Relaxed structures from a DFT study of Mg on Al's site at the perfect basal screw dislocation in AlN (P63mc)

They can include metastable forms and reference structures, such as a clean host or a free molecule. Learned potentials proposed many of the starting structures, and made any amorphous part.

The defect in the perfect supercell (Al287MgN288, charge -1), relaxed in r2SCAN:
576
Lattice="16.144 -14.9349 0 16.144 14.9349 0 0 0 12.4276" pbc="T T T"
N 17.939 -12.908 0
Al 14.353 -12.463 0
N 14.345 -10.556 0
N 19.753 -10.537 0
Al 12.554 -9.973 0
Al 17.938 -10.005 0
N 12.55 -8.071 0
N 17.938 -8.082 0
N 23.324 -8.071 0
Al 8.964 -7.483 0
Al 14.346 -7.484 0
Al 19.73 -7.495 0
N 8.966 -5.584 0
N 14.346 -5.583 0
N 19.732 -5.589 0
N 25.116 -5.584 0
Al 7.17 -4.992 0
Al 12.553 -4.996 0
Al 17.938 -5.003 0
Al 23.322 -4.996 0
N 7.175 -3.094 0
N 12.556 -3.096 0
N 17.938 -3.1 0
N 23.32 -3.096 0
N 28.697 -3.094 0
Al 3.604 -2.488 0
Al 8.966 -2.503 0
Al 14.35 -2.511 0
Al 19.732 -2.512 0
Al 25.114 -2.506 0
N 3.724 -0.64 0
N 8.977 -0.604 0
N 14.352 -0.61 0
N 19.73 -0.611 0
N 25.108 -0.606 0
N 30.488 -0.602 0
Mg 1.795 -0.025 0
Al 7.176 -0.017 0
Al 12.558 -0.019 0
Al 17.937 -0.022 0
Al 23.317 -0.019 0
Al 28.703 -0.014 0
N 7.181 1.887 0
N 12.56 1.881 0
N 17.937 1.877 0
N 23.315 1.881 0
N 28.694 1.888 0
Al 3.583 2.485 0
Al 8.971 2.472 0
Al 14.352 2.469 0
Al 19.73 2.468 0
Al 25.11 2.472 0
N 8.975 4.374 0
N 14.353 4.368 0
N 19.73 4.366 0
N 25.108 4.372 0
Al 7.179 4.962 0
Al 12.559 4.96 0
Al 17.937 4.959 0
Al 23.316 4.96 0
N 12.559 6.858 0
N 17.937 6.854 0
N 23.316 6.858 0
Al 14.353 7.449 0
Al 8.973 7.451 0
Al 19.729 7.453 0
N 14.35 9.342 0
N 19.73 9.348 0
Al 12.561 9.943 0
Al 17.938 9.96 0
N 17.938 11.856 0
Al 14.355 12.434 0
Al 17.043 -12.45 1.548
Al 4.5 -0.018 1.546
N 15.239 -13.042 1.557
N 11.653 -10.559 1.554
N 17.029 -10.537 1.57
Al 15.242 -9.97 1.556
Al 20.634 -9.97 1.555
N 9.861 -8.073 1.554
N 15.24 -8.066 1.554
N 20.634 -8.066 1.557
Al 11.655 -7.484 1.553
Al 17.041 -7.495 1.551
Al 22.426 -7.484 1.554
N 6.279 -5.589 1.554
N 11.656 -5.584 1.554
N 17.04 -5.589 1.553
N 22.426 -5.583 1.554
Al 9.862 -4.994 1.553
Al 15.246 -5.001 1.553
Al 20.63 -5.001 1.552
Al 26.014 -4.994 1.554
N 4.491 -3.108 1.562
N 9.866 -3.095 1.554
N 15.247 -3.099 1.554
N 20.629 -3.098 1.553
N 26.009 -3.094 1.554
Al 6.275 -2.498 1.556
Al 11.658 -2.506 1.553
Al 17.041 -2.512 1.553
Al 22.423 -2.509 1.553
Al 27.806 -2.503 1.553
N 6.307 -0.602 1.568
N 11.663 -0.607 1.554
N 17.041 -0.611 1.553
N 22.42 -0.609 1.553
N 27.796 -0.603 1.553
Al 9.867 -0.016 1.554
Al 15.248 -0.021 1.553
Al 20.627 -0.021 1.553
Al 26.007 -0.016 1.553
Al 31.39 -0.017 1.569
N 4.494 1.893 1.556
N 9.871 1.884 1.554
N 15.248 1.878 1.553
N 20.626 1.878 1.554
N 26.004 1.885 1.553
Al 6.28 2.474 1.554
Al 11.662 2.471 1.554
Al 17.041 2.468 1.553
Al 22.42 2.47 1.553
Al 27.801 2.474 1.553
N 6.288 4.378 1.556
N 11.664 4.371 1.554
N 17.042 4.366 1.553
N 22.419 4.369 1.553
Al 9.87 4.962 1.553
Al 15.249 4.96 1.554
Al 20.626 4.96 1.553
Al 26.006 4.962 1.553
N 9.87 6.862 1.554
N 15.249 6.856 1.554
N 20.626 6.856 1.553
Al 11.664 7.451 1.553
Al 17.043 7.453 1.552
Al 22.419 7.45 1.553
N 11.662 9.35 1.554
N 17.042 9.347 1.552
Al 15.248 9.94 1.553
Al 20.627 9.94 1.555
N 15.236 11.827 1.554
Al 17.033 12.447 1.567
N 0.829 -0.64 1.667
N 17.938 -13.041 3.112
Al 14.348 -12.461 3.106
N 14.342 -10.557 3.11
N 19.734 -10.555 3.108
Al 12.552 -9.973 3.108
Al 17.937 -9.97 3.11
N 12.551 -8.071 3.108
N 17.94 -8.066 3.111
N 23.325 -8.071 3.108
Al 8.964 -7.483 3.107
Al 14.347 -7.485 3.107
Al 19.733 -7.485 3.108
N 8.967 -5.585 3.107
N 14.347 -5.583 3.108
N 19.733 -5.583 3.108
N 25.116 -5.584 3.107
Al 7.171 -4.993 3.106
Al 12.553 -4.996 3.107
Al 17.937 -5.001 3.106
Al 23.322 -4.996 3.107
N 7.178 -3.096 3.109
N 12.556 -3.096 3.107
N 17.938 -3.099 3.107
N 23.319 -3.096 3.107
N 28.697 -3.095 3.108
Al 3.585 -2.5 3.104
Al 8.968 -2.504 3.108
Al 14.35 -2.51 3.107
Al 19.732 -2.512 3.106
Al 25.114 -2.506 3.107
N 3.592 -0.601 3.109
N 8.98 -0.604 3.112
N 14.352 -0.609 3.107
N 19.73 -0.611 3.107
N 25.108 -0.606 3.107
N 30.466 -0.601 3.12
Al 1.781 -0.017 3.112
Al 7.185 -0.012 3.113
Al 12.558 -0.019 3.107
Al 17.937 -0.022 3.107
Al 23.317 -0.019 3.107
Al 28.69 -0.012 3.111
N 7.184 1.889 3.11
N 12.56 1.881 3.107
N 17.938 1.877 3.107
N 23.315 1.881 3.107
N 28.691 1.889 3.109
Al 3.586 2.472 3.103
Al 8.973 2.475 3.108
Al 14.352 2.47 3.107
Al 19.73 2.469 3.107
Al 25.11 2.472 3.107
N 8.976 4.375 3.108
N 14.353 4.368 3.107
N 19.73 4.367 3.107
N 25.108 4.372 3.107
Al 7.18 4.962 3.108
Al 12.56 4.961 3.107
Al 17.937 4.959 3.106
Al 23.315 4.961 3.107
N 12.559 6.859 3.107
N 17.937 6.856 3.107
N 23.315 6.859 3.107
Al 19.73 7.449 3.107
Al 8.973 7.451 3.107
Al 14.354 7.451 3.107
N 14.351 9.346 3.109
N 19.732 9.342 3.109
Al 12.56 9.943 3.107
Al 17.939 9.941 3.108
N 17.943 11.827 3.115
Al 14.351 12.437 3.105
N 15.244 -13.046 4.661
Al 17.041 -12.46 4.659
N 11.652 -10.559 4.662
N 17.038 -10.555 4.664
Al 15.245 -9.974 4.66
Al 20.63 -9.973 4.66
N 9.861 -8.073 4.661
N 15.245 -8.07 4.661
N 20.633 -8.07 4.662
Al 11.655 -7.484 4.66
Al 17.04 -7.485 4.661
Al 22.425 -7.485 4.66
N 6.277 -5.586 4.661
N 11.656 -5.584 4.661
N 17.039 -5.583 4.661
N 22.425 -5.583 4.66
Al 9.862 -4.994 4.66
Al 15.245 -4.998 4.66
Al 20.63 -4.997 4.66
Al 26.013 -4.994 4.661
N 4.486 -3.094 4.662
N 9.867 -3.095 4.661
N 15.247 -3.097 4.66
N 20.629 -3.097 4.66
N 26.008 -3.095 4.661
Al 6.277 -2.502 4.66
Al 11.659 -2.507 4.661
Al 17.041 -2.511 4.66
Al 22.423 -2.508 4.66
Al 27.804 -2.502 4.66
N 0.897 -0.6 4.681
N 6.284 -0.602 4.663
N 11.665 -0.607 4.662
N 17.041 -0.611 4.66
N 22.419 -0.608 4.66
N 27.792 -0.603 4.664
Al 4.485 -0.012 4.657
Al 9.871 -0.015 4.662
Al 15.248 -0.021 4.66
Al 20.627 -0.021 4.66
Al 26.004 -0.015 4.662
Al 31.392 -0.016 4.659
N 4.489 1.89 4.661
N 9.872 1.885 4.662
N 15.249 1.879 4.66
N 20.626 1.879 4.66
N 26.003 1.885 4.661
Al 6.279 2.475 4.66
Al 11.663 2.472 4.661
Al 17.042 2.468 4.66
Al 22.419 2.47 4.66
Al 27.799 2.475 4.661
N 6.283 4.377 4.661
N 11.665 4.372 4.661
N 17.042 4.367 4.66
N 22.419 4.369 4.66
Al 9.871 4.963 4.661
Al 15.249 4.959 4.66
Al 20.626 4.959 4.66
Al 26.005 4.962 4.66
N 9.871 6.863 4.661
N 15.248 6.856 4.661
N 20.627 6.856 4.661
Al 11.664 7.452 4.66
Al 17.042 7.45 4.661
Al 22.418 7.452 4.66
N 17.041 9.345 4.662
N 11.662 9.351 4.661
Al 15.25 9.945 4.659
Al 20.625 9.944 4.66
N 15.247 11.842 4.66
Al 17.045 12.438 4.659
N 17.94 -13.041 6.214
Al 14.349 -12.462 6.214
N 14.345 -10.559 6.214
N 19.734 -10.556 6.214
Al 12.553 -9.973 6.214
Al 17.938 -9.973 6.214
N 12.552 -8.071 6.214
N 17.939 -8.069 6.214
N 23.324 -8.071 6.214
Al 8.964 -7.483 6.214
Al 14.348 -7.485 6.214
Al 19.733 -7.486 6.214
N 8.966 -5.584 6.214
N 14.347 -5.584 6.214
N 19.732 -5.584 6.214
N 25.115 -5.584 6.214
Al 7.171 -4.992 6.214
Al 12.554 -4.996 6.214
Al 17.938 -4.998 6.214
Al 23.322 -4.996 6.214
N 7.176 -3.094 6.214
N 12.557 -3.096 6.214
N 17.938 -3.097 6.214
N 23.319 -3.096 6.214
N 28.7 -3.093 6.214
Al 3.587 -2.5 6.214
Al 8.968 -2.504 6.214
Al 14.35 -2.509 6.214
Al 19.732 -2.51 6.214
Al 25.113 -2.506 6.214
N 3.593 -0.6 6.214
N 8.974 -0.604 6.214
N 14.353 -0.609 6.214
N 19.731 -0.61 6.214
N 25.105 -0.606 6.214
N 30.487 -0.601 6.214
Al 1.796 -0.009 6.214
Al 7.177 -0.013 6.214
Al 12.56 -0.018 6.214
Al 17.937 -0.022 6.214
Al 23.315 -0.018 6.214
Al 28.698 -0.015 6.214
N 7.181 1.888 6.214
N 12.561 1.881 6.214
N 17.937 1.878 6.214
N 23.314 1.881 6.214
N 28.695 1.887 6.214
Al 3.589 2.475 6.214
Al 8.972 2.474 6.214
Al 14.353 2.47 6.214
Al 19.73 2.468 6.214
Al 25.108 2.473 6.214
N 8.974 4.375 6.214
N 14.353 4.368 6.214
N 19.73 4.366 6.214
N 25.107 4.373 6.214
Al 7.178 4.963 6.214
Al 12.561 4.962 6.214
Al 17.938 4.959 6.214
Al 23.314 4.961 6.214
N 12.56 6.86 6.214
N 17.938 6.855 6.214
N 23.315 6.86 6.214
Al 8.973 7.452 6.214
Al 14.354 7.453 6.214
Al 19.73 7.451 6.214
N 19.732 9.348 6.214
N 14.352 9.351 6.214
Al 12.56 9.943 6.214
Al 17.937 9.943 6.214
N 17.939 11.838 6.214
Al 14.353 12.436 6.214
N 0.897 -0.6 7.746
N 15.244 -13.046 7.766
Al 17.041 -12.46 7.769
N 11.652 -10.559 7.766
N 17.038 -10.555 7.764
Al 15.245 -9.974 7.767
Al 20.63 -9.973 7.768
N 9.861 -8.073 7.767
N 15.244 -8.07 7.767
N 20.633 -8.07 7.766
Al 11.655 -7.484 7.767
Al 17.04 -7.485 7.767
Al 22.425 -7.485 7.767
N 6.277 -5.586 7.767
N 11.656 -5.584 7.767
N 17.039 -5.583 7.767
N 22.424 -5.583 7.767
Al 9.862 -4.994 7.767
Al 15.245 -4.998 7.767
Al 20.63 -4.997 7.767
Al 26.013 -4.994 7.767
N 4.486 -3.094 7.766
N 9.867 -3.095 7.766
N 15.247 -3.097 7.767
N 20.629 -3.097 7.767
N 26.008 -3.095 7.767
Al 6.277 -2.502 7.768
Al 11.659 -2.507 7.767
Al 17.041 -2.511 7.768
Al 22.423 -2.508 7.767
Al 27.804 -2.502 7.767
N 6.284 -0.602 7.765
N 11.665 -0.607 7.766
N 17.041 -0.611 7.768
N 22.419 -0.608 7.768
N 27.791 -0.603 7.763
Al 4.485 -0.013 7.771
Al 9.871 -0.015 7.765
Al 15.248 -0.021 7.768
Al 20.627 -0.021 7.768
Al 26.004 -0.015 7.766
Al 31.392 -0.016 7.768
N 4.489 1.89 7.767
N 9.872 1.885 7.766
N 15.249 1.879 7.768
N 20.626 1.879 7.768
N 26.003 1.885 7.766
Al 6.28 2.475 7.768
Al 11.663 2.472 7.767
Al 17.042 2.468 7.768
Al 22.419 2.47 7.768
Al 27.799 2.475 7.766
N 6.283 4.377 7.767
N 11.665 4.372 7.767
N 17.042 4.367 7.767
N 22.419 4.369 7.767
Al 9.871 4.963 7.767
Al 15.249 4.959 7.767
Al 20.626 4.959 7.767
Al 26.005 4.962 7.767
N 9.871 6.863 7.767
N 15.248 6.856 7.767
N 20.627 6.856 7.767
Al 11.664 7.452 7.767
Al 17.042 7.45 7.767
Al 22.418 7.452 7.767
N 17.041 9.345 7.766
N 11.662 9.35 7.767
Al 15.25 9.945 7.768
Al 20.625 9.944 7.768
N 15.247 11.842 7.768
Al 17.045 12.438 7.768
N 17.938 -13.041 9.316
Al 14.348 -12.461 9.322
N 14.342 -10.557 9.317
N 19.734 -10.555 9.32
Al 12.552 -9.973 9.32
Al 17.937 -9.97 9.318
N 12.551 -8.071 9.32
N 17.94 -8.066 9.317
N 23.325 -8.071 9.32
Al 8.964 -7.483 9.321
Al 14.347 -7.485 9.32
Al 19.734 -7.485 9.32
N 8.967 -5.585 9.32
N 14.347 -5.583 9.32
N 19.733 -5.583 9.32
N 25.116 -5.584 9.321
Al 7.171 -4.993 9.321
Al 12.553 -4.996 9.321
Al 17.937 -5.001 9.322
Al 23.322 -4.996 9.321
N 7.178 -3.096 9.319
N 12.556 -3.096 9.321
N 17.938 -3.099 9.321
N 23.319 -3.096 9.32
N 28.697 -3.095 9.319
Al 3.585 -2.5 9.324
Al 8.968 -2.504 9.32
Al 14.35 -2.51 9.321
Al 19.732 -2.512 9.321
Al 25.114 -2.506 9.321
N 3.592 -0.601 9.319
N 8.98 -0.604 9.316
N 14.352 -0.609 9.321
N 19.73 -0.611 9.321
N 25.108 -0.605 9.321
N 30.466 -0.601 9.307
Al 1.781 -0.017 9.316
Al 7.185 -0.012 9.315
Al 12.558 -0.019 9.321
Al 17.937 -0.022 9.321
Al 23.317 -0.018 9.321
Al 28.69 -0.012 9.317
N 7.184 1.89 9.317
N 12.56 1.881 9.32
N 17.938 1.877 9.321
N 23.315 1.881 9.321
N 28.691 1.889 9.319
Al 3.586 2.472 9.325
Al 8.973 2.475 9.32
Al 14.352 2.47 9.321
Al 19.73 2.469 9.321
Al 25.11 2.473 9.321
N 8.976 4.375 9.32
N 14.353 4.368 9.321
N 19.73 4.367 9.321
N 25.108 4.372 9.32
Al 7.18 4.962 9.32
Al 12.56 4.961 9.321
Al 17.937 4.959 9.321
Al 23.315 4.961 9.321
N 12.559 6.859 9.321
N 17.937 6.856 9.321
N 23.315 6.859 9.32
Al 19.73 7.449 9.32
Al 8.973 7.451 9.321
Al 14.354 7.45 9.32
N 14.351 9.346 9.319
N 19.732 9.341 9.319
Al 12.56 9.943 9.321
Al 17.939 9.941 9.32
N 17.943 11.827 9.312
Al 14.351 12.437 9.323
N 0.83 -0.639 10.761
N 15.239 -13.042 10.87
Al 17.043 -12.45 10.88
N 11.653 -10.559 10.874
N 17.029 -10.537 10.858
Al 15.242 -9.97 10.871
Al 20.634 -9.97 10.873
N 9.861 -8.073 10.874
N 15.24 -8.067 10.873
N 20.634 -8.066 10.871
Al 11.655 -7.484 10.874
Al 17.041 -7.496 10.877
Al 22.426 -7.484 10.874
N 6.279 -5.589 10.874
N 11.656 -5.584 10.874
N 17.04 -5.589 10.874
N 22.426 -5.583 10.874
Al 9.862 -4.994 10.874
Al 15.246 -5.001 10.874
Al 20.63 -5.001 10.875
Al 26.014 -4.994 10.874
N 4.491 -3.107 10.865
N 9.866 -3.094 10.874
N 15.247 -3.099 10.874
N 20.629 -3.098 10.874
N 26.009 -3.094 10.874
Al 6.276 -2.498 10.872
Al 11.658 -2.506 10.874
Al 17.041 -2.512 10.875
Al 22.423 -2.509 10.874
Al 27.806 -2.503 10.874
N 6.307 -0.602 10.86
N 11.663 -0.607 10.874
N 17.041 -0.611 10.874
N 22.42 -0.609 10.874
N 27.796 -0.603 10.874
Al 4.5 -0.018 10.882
Al 9.867 -0.016 10.873
Al 15.248 -0.021 10.874
Al 20.627 -0.021 10.874
Al 26.007 -0.016 10.875
Al 31.39 -0.017 10.859
N 4.494 1.893 10.871
N 9.871 1.884 10.874
N 15.248 1.878 10.874
N 20.626 1.878 10.874
N 26.004 1.885 10.874
Al 6.28 2.473 10.873
Al 11.662 2.471 10.874
Al 17.041 2.468 10.874
Al 22.42 2.47 10.874
Al 27.801 2.474 10.875
N 6.288 4.378 10.872
N 11.664 4.371 10.874
N 17.042 4.366 10.874
N 22.419 4.369 10.874
Al 9.87 4.962 10.874
Al 15.249 4.96 10.874
Al 20.626 4.96 10.875
Al 26.006 4.962 10.874
N 9.87 6.862 10.874
N 15.249 6.856 10.874
N 20.626 6.856 10.875
Al 11.664 7.451 10.874
Al 17.043 7.453 10.876
Al 22.419 7.45 10.874
N 11.662 9.35 10.874
N 17.042 9.347 10.876
Al 15.248 9.94 10.875
Al 20.627 9.94 10.873
N 15.236 11.827 10.874
Al 17.033 12.447 10.861
